{"formula": "ScNiRhSi2", "sg": "I-4m2", "xc": "r2SCAN", "spectral width of the indefinite-permittivity range [eV]": 0.00, "average interband ε₂ between 800 and 2500 nm": 38}
{"formula": "La2HgO2S2", "sg": "P4_2/nmc", "xc": "HSE06", "theoretical smallest valence-to-conduction band separation at the same k-point [eV]": 2.64, "theoretical Eg (with SOC) [eV]": 2.61, "theoretical smallest same-k valence-to-conduction gap with SOC [eV]": 2.61}
{"formula": "Rb2MnZr3S8", "sg": "R3m", "xc": "r2SCAN+rVV10", "mean energy of the filled sulfur 3p states measured from the valence band edge [eV]": -2.86}
{"formula": "SnTeS4", "sg": "C2/m", "xc": "r2SCAN+rVV10", "formation enthalpy [eV atom⁻¹]": -0.20}